Computed values

With r²SCAN+D3(BJ), we obtain for CsF5Rb4 [C2/m, monoclinic] (remark: doubtful) a m_h* (harmonic average over directions) of 4.146 m_0.
Calculations on CuMoNb2 [P4/mmm, tetragonal] with HSE06 (remark: doubtful: it includes the strain energy of another functional's geometry) yield a ΔE_f of 0.03 eV atom⁻¹.
Calculations on AsClHg3I2 [Pm, monoclinic] with LDA yield an average volume per atom of 29.8 A^3/atom.
Calculations on FeSi2 [P4/mmm] (-2.4% biaxial strain in the (001) plane) with rev-vdW-DF2 yield a calculated band gap of 0.00 eV. In experiments on unstrained FeSi2 (orthorhombic β, Cmce), the band gap is 0.85 eV (298 K, direct).